Within r²SCAN+rVV10, Sr2NpZrS6 (P21/c, monoclinic) is found to have a hole mass 21° off the bc-plane normal of 1.9 m₀ and a mh* along b of 2.2 m₀. Within r²SCAN with spin–orbit coupling, PbCdGeO5 (C2/c) is found to have an energy separation of the spin-split valence bands of 0.00 meV, a valence-band spin-splitting coefficient α of 0.00 eV Å, a conduction-band spin splitting Δc of 0.00 meV and a linear spin-splitting coefficient of the conduction band of 0.00 eV Å. Within DFT-r2SCAN, AgNiSe2 (P63/mmc) is found to have an EFG tensor eigenvalue Vzz for Se of 0.61 ×10²¹ V/m² and an asymmetry parameter η of the Se EFG tensor of 0.00. Hf5Zr2Co2Pd (P4/mbm) was studied in DFT-r2SCAN, where its unsigned quadrupole coupling constant (QCC) of Co equals 83.6 MHz, its highest nuclear quadrupole resonance frequency of cobalt equals 17.8 MHz, its EFG tensor eigenvalue Vzz for Pd equals 4.06 ×10²¹ V/m², its asymmetry parameter η of the Pd EFG tensor equals 0.00, its unsigned quadrupole coupling constant (QCC) of Pd equals 64.8 MHz and its highest nuclear quadrupole resonance frequency of palladium equals 19.4 MHz. K2OsBr6 (C2/m) was studied in r²SCAN+rVV10, where its Bader partial charge averaged over K sites equals 0.87 e, its Bader partial charge averaged over Os sites equals 1.13 e and its Bader partial charge averaged over Br sites equals -0.48 e. Sc4PdGaAl2 (R-3m) was studied in DFT-r2SCAN, where its ε1 at 633 nm equals 2.4 and its optical dielectric constant (imaginary part, 633 nm) equals 18. Hf5VN6 (C2/m, monoclinic) was studied in DFT-r2SCAN, where its Bader partial charge averaged over Hf sites equals 2.09 e, its Bader partial charge averaged over V sites equals 1.42 e and its Bader partial charge averaged over N sites equals -1.98 e. K2TcI6 (P21/c, monoclinic) was studied in DFT-HSE06, where its calculated VBM–CBM gap equals 2.03 eV. Within DFT-r2SCAN, Hf3V4Fe2 (P-1, triclinic) is found to have a Hf 5d contribution to N(EF) in states per eV per Hf atom of 0.48, a V 3d contribution to N(EF) in states per eV per V atom of 0.76 and a Fe 3d contribution to N(EF) in states per eV per Fe atom of 0.38. Within r²SCAN+rVV10, FrMnAs (P4/nmm, tetragonal) is found to have a me* of 0.19 m₀. LiBaSbSe3 (Pbam, orthorhombic) was studied in r²SCAN+rVV10, where its electron DOS effective mass equals 0.74 m₀, its CB effective density of states at 300 K equals 1.6e+19 cm⁻³, its CB1–CB2 separation equals 0.10 eV, its effective mass of holes equals 2.2 m₀, its hole density-of-states effective mass equals 3.3 m₀ and its effective density of states for holes at T = 300 K equals 1.5e+20 cm⁻³. Sc4CuGaAl2 (R-3m, rhombohedral) was studied in DFT-r2SCAN, where its Sc 3d contribution to N(EF) in states per eV per Sc atom equals 1.01, its Cu 3d contribution to N(EF) in states per eV per Cu atom equals 0.33, its Ga 4s contribution to N(EF) in states per eV per Ga atom equals 0.023, its Ga 4p contribution to N(EF) in states per eV per Ga atom equals 0.28 and its Al 3p contribution to N(EF) in states per eV per Al atom equals 0.24.